| compound | system | theory | remark | areal density of contacts from the film's Ba to the electrode's Ir [per nm²] | shortest length of contacts from the film's Ba to the electrode's Ir [Å] | mean length of contacts from the film's Ba to the electrode's Ir [Å] |
|---|---|---|---|---|---|---|
| shorted MIM structure of (001)-oriented P4mm BaTiO3 with (110)-oriented, oxygen-terminated IrO2 plates | 11 cation planes thick, ending in BaO, rutile IrO2 strained to fit the film, single domain, polarity named as it started, at the interface that the polarization points toward | r2SCAN+rVV10 | not checked against measurements; the film didn't stay uniform, so its phase and any polarization are only the starting ones; an interface reacted | 14.0 | 3.33 | 3.76 |